First-principles data

Formula	Symmetry	System	Functional	Result	measured
Ca₄Cu₂AlSi₃	No. 38	-	the learned potential PET-MAD, at its own relaxed structure and not DFT's	equilibrium volume predicted by a machine-learned interatomic potential 22.39 Å3/atom; MLIP formation energy (MLIP-relaxed structures) -0.450 eV per atom; energy relative to competing phases from a machine-learning potential at its own optimized geometries 43 meV atom⁻¹	-
⅔ F + ⅓ N on Si(111)	-	-	VASP (PBE)	grafting energy E_graft -0.116 eV per site; ionization energy 5.92 eV; electron affinity χ_s 5.35 eV	-
TiC electrode on a HfO₂/SiO₂ bilayer (1.2 nm/0.4 nm) with an oxygen plane containing 3 carbon and a contact plane containing 2 hafnium and 2 tantalum	-	-	our DFT code (LDA)	Vth 0.428 V; number of channel carriers per unit area 6.27 10¹²/cm²; effective WF 4.61 eV; ideal work of adhesion 9.40 J/m2	-
H|Ge2|Br at +0.18% strain with 20.4×10¹² electrons per cm²	-	-	VASP (PBE, rigid bands)	bandgap Stark shift -64 meV; gate bias voltage 2.72 V; capacitance-equivalent SiO₂ thickness 1.88 nm	-
Hf₂Tl₃C	No. 164	-	r²SCAN+rVV10	net magnetization 0.00 μB per atom	-
chalcopyrite CuAlSe₂	-	-	r²SCAN+rVV10	computed electronic band gap 1.52 eV	band gap 2.7 eV
TbCo₂Si₂(116)	No. 139	without spin polarization	r²SCAN	surface formation energy 2.03 J/m2	-
ReIrPt₂	No. 194	-	r²SCAN	average volume per atom 14.8 Å3/atom	-
BaLaFeH7	F-43m	-	HSE06	computed lowest direct bandgap 2.27 eV	-
C-doped GaAs–5% AlAs (doping level 10^16.8 cm⁻³) annealed at 550 °C after growth at 550 °C in 10^−0.5 bar of hydrogen at anion share 0.65	-	-	VASP (PBEsol with hybrid band edges)	log₁₀(p/cm⁻³) 16.79; common logarithm of the compensating charge per cubic centimetre 13.38; solid solubility as log10(atoms/cm³) 10.43; dopant supersaturation 1.26 eV	-
AlGa₃As₂P₂ region 1.5 µm thick with a doping level of 1 × 10¹⁵ cm⁻³	-	-	PBEsol	mixing energy relative to the binary end members 17.3 meV atom⁻¹	-
α-PbO2-type SnO2	Pbcn	-	r²SCAN	ρ_calc 7.03 g cm⁻³; formation energy ΔE_cp relative to the most competing phases 17 meV atom⁻¹; cohesive energy per atom 4.83 eV per atom	SnO2 (P42/mnm): cohesive energy 1381.1 kJ/mol (enthalpy of atomisation at 298.15 K); SnO2 (rutile, P42/mnm): density 6.85 g/cm³
CoSi₂-contacted silicon with a type-B interface and 1/3 As occupancy of plane 2 at a doping level of 3×10²⁰/cm³	-	-	our DFT code (r²SCAN)	electron Schottky barrier 0.221 eV; depth of the Fermi energy within the bands of the slab itself 0.00 eV; log10 of the p-type specific contact resistivity -8.46 Ω cm²	-
CaPdSi3	I4mm	(100) surface	r²SCAN	surface formation energy 0.88 J/m2	-
Sr3AlP3	Cmce	-	r²SCAN	net magnetization 0.00 μB per atom	-
ZrTi2Ga	Cmcm	compare: mixture	LDA	DFT-LDA atomic volume 17.18 Å3/atom; LDA formation energy -0.349 eV per atom; largest atomic magnetic moment in the local density approximation 0.00 μ_B	-